compound	symmetry	system	method	remark	¹³⁹La isotropic hyperfine coupling constant [MHz]	axial component T of the ¹³⁹La A-tensor (A∥ = a_iso + 2T) [MHz]
hexagonal La2O3	P-3m1, #164	Zr–F complex (Zr_La–F_O), charge +1, spin 1/2, on the O site with 6 La at a mean 2.73 Å, about C1 symmetry, nucleus: La with 7 O at 2.37 to 2.97 Å, 3.57 Å from the atom with the most spin	DD-PBE0 on HSE06 geometries	hardly checked against measurements for such a metal; the isotropic part lacks core polarization	-7.81	5.07